MnSb₂Sc₃Zr₃ (P6̄2m), substitutional Re on the Mn site, dopant: Re, 25% by r2SCAN => density of states within about 0.4 eV of the Fermi energy 0.840 states/eV per atom, spin polarisation of the electronic states near the Fermi level 25.31 %, M_tot per cell 8.317 Bohr magnetons, largest atomic spin magnetic moment 3.176 Bohr magnetons
Ca₆MoO₈ (Fm3̄m), neutral O vacancy defect (6-fold site), supercell of 30 atoms by r2SCAN => density of states within about 0.4 eV of the Fermi energy 0.239 states/eV per atom, spin polarisation of the electronic states near the Fermi level 100 %, M_tot per cell 4 Bohr magnetons, largest atomic spin magnetic moment 1.541 Bohr magnetons
MoSe₈TaW₂ (Cm), substitutional Te on the Se site (site 8 of 8), dopant: Te, 6.25% by r2SCAN+D3(BJ) (remark: doubtful: the cells may differ in a second way, such as a distortion that only some of them made, so their differences needn't come from the stated change) => density of states within about 0.4 eV of the Fermi energy 0.210 states/eV per atom
Au2Sn2Sb (Cmc21), Si substituting for Sn (next to 3 Au and 1 Sb), 1 in 12 by LDA => density of states within about 0.4 eV of the Fermi energy 0.401 states/eV per atom
Co₃GaY₄ (Pmm2) by HSE06 => density of states within about 0.4 eV of the Fermi energy 0.578 states/eV per atom, spin polarisation of the electronic states near the Fermi level -17.98 %, largest atomic spin magnetic moment 1.727 Bohr magnetons
YbMn2Ge2 (I4/mmm), neutral Yb vacancy, 25-atom cell by r2SCAN (remark: 4f moments left out) => density of states within about 0.4 eV of the Fermi energy 0.522 states/eV per atom, spin polarisation of the electronic states near the Fermi level -28.13 %, M_tot per cell 24.69 Bohr magnetons, largest atomic spin magnetic moment 2.800 Bohr magnetons
AgGe₂PdSr (I4̄m2), substitutional Co on the Pd site, 1 out of 5 by SOGGA => density of states within about 0.4 eV of the Fermi energy 0.516 states/eV per atom, spin polarisation of the electronic states near the Fermi level -10.22 %, M_tot per cell 1.153 Bohr magnetons, largest atomic spin magnetic moment 1.178 Bohr magnetons
Ge₂Ni₂Pd₄Si (Amm2), neutral Si vacancy defect, supercell of 36 atoms by PBEsol => density of states within about 0.4 eV of the Fermi energy 0.423 states/eV per atom
Al₄Ti₂Y (I4/mmm) by r2SCAN => density of states within about 0.4 eV of the Fermi energy 0.858 states/eV per atom
Pd₅Sn₇ (I4mm), substitutional As on the Sn site (site 2 of 3), 1 out of 21 by PBEsol => density of states within about 0.4 eV of the Fermi energy 0.396 states/eV per atom
SrZn₅ (P6/mmm), substitutional Al on the Zn site (6-fold site), 1 out of 30 by HSEsol => density of states within about 0.4 eV of the Fermi energy 0.314 states/eV per atom
Ba₃NbO₉Ti₂ (P3̄m1), neutral Ti vacancy defect, supercell of 30 atoms by MS-PBEl => density of states within about 0.4 eV of the Fermi energy 0.592 states/eV per atom